the second intermediate in the aqueous cleavage of the Si-O bond of Si(OH)3-OH by H3PO4 (no further explicit waters, etchant at 1 mol/L, associative path; at this point: adduct) was studied in ωB97M-V/SMD//B3LYP-D4, where its Wiberg bond index of the Si–O bond to the leaving group equals 0.31, its IAO-derived charge of the silicon center equals 1.91 e and its q_IAO(leaving O) equals -0.68 e. the 2nd TS for Si-O cleavage with HF2⁻(aq) as the etching species and the Si(OH)2F-OSi(OH)3 cluster standing in for SiO2 (6 further explicit waters, etchant at 1 mol/L, associative path; at this point: Si-O breaks and H transfer) was studied in ωB97M-V/SMD//B3LYP-D4, where its Wiberg bond index of the Si–O bond to the leaving group equals 0.38, its IAO-derived charge of the silicon center equals 1.96 e and its q_IAO(leaving O) equals -0.92 e. Within ωB97M-V/SMD//B3LYP-D4, the third transition state in the aqueous cleavage of the Si-O bond of Si(OH)3-OB(OH)3⁻ (a cluster model of borosilicate glass) by water (helped by NH3) (3 further explicit waters, etchant at 1 mol/L, associative path; at this point: Si-O breaks) is found to have a Wiberg bond index of the Si–O bond to the leaving group of 0.21, an IAO-derived charge of the silicon center of 1.89 e and a q_IAO(leaving O) of -0.76 e. Within ωB97M-V/SMD//B3LYP-D4, the second transition state in the aqueous cleavage of the Si-O bond of SiF3-OAl(OH)3⁻ (a cluster model of a silicate of Al) by OH⁻ (3 further explicit waters, etchant at 1 mol/L, associative path; at this point: 2 H transfers) (remark: continuum solvation is poor at so high a charge) is found to have a Wiberg bond index of the Si–O bond to the leaving group of 0.81, an IAO-derived charge of the silicon center of 2.01 e and a q_IAO(leaving O) of -1.09 e. the second intermediate in the aqueous cleavage of the Si-O bond of Si(CH3)F2-OSiH3 (a cluster model of a low-k organosilicate) by HF with H3O⁺ (3 further explicit waters, etchant at 1 mol/L, its parts already together, associative path; at this point: adduct) was studied in ωB97M-V/SMD//B3LYP-D4, where its Wiberg bond index of the Si–O bond to the leaving group equals 0.34, its IAO-derived charge of the silicon center equals 1.93 e and its q_IAO(leaving O) equals -0.84 e. intermediate 2 of the aqueous SiF3-OSi(OH)3 + H3PO4 reaction (Si-O bond breaking, cluster model of SiO2) (4 further explicit waters, etchant at 1 mol/L, associative path; at this point: adduct) was studied in ωB97M-V/SMD//B3LYP-D4, where its Wiberg bond index of the Si–O bond to the leaving group equals 0.55, its IAO-derived charge of the silicon center equals 1.95 e and its q_IAO(leaving O) equals -1.04 e. Within ωB97M-V/SMD//B3LYP-D4, the intermediate in the aqueous cleavage of the Si-O bond of Si(CH2CH2CF3)(CH3)2-OSiH3 (a cluster model of a silylated oxide or low-k film) by F⁻ (3 further explicit waters, etchant at 1 mol/L, associative path; at this point: adduct) is found to have a Wiberg bond index of the Si–O bond to the leaving group of 0.48, an IAO-derived charge of the silicon center of 1.55 e, a q_IAO(leaving O) of -1.02 e and a Wiberg bond index of the newly formed Si–F bond of 0.32. the second intermediate in the aqueous cleavage of the Si-O bond of SiF3-OTi(OH)3 (a cluster model of a silicate of Ti) by HF with H3O⁺ (3 further explicit waters, etchant at 1 mol/L, its parts already together, associative path; at this point: adduct) was studied in ωB97M-V/SMD//B3LYP-D4, where its Wiberg bond index of the Si–O bond to the leaving group equals 0.51, its IAO-derived charge of the silicon center equals 1.98 e and its q_IAO(leaving O) equals -0.68 e.